Computed values

* 2×1-reconstructed clean Ge(001) surface at −3.0% biaxial in-plane strain, neutral In atom on Ge's site, 1.20 nm² surface cell: rev-vdW-DF2//r2SCAN+rVV10 (remark: r2SCAN+rVV10 missed its lab check; includes a rearrangement of the surface) energy of the atom in the third layer under a dimer row relative to the ninth layer -0.42 eV